At the DFT-LDA level, TaCo₂Al (#123) (remark: without LO-TO splitting) shows a highest phonon wavenumber at q = 0 (without LO–TO splitting) of 357 cm^-1.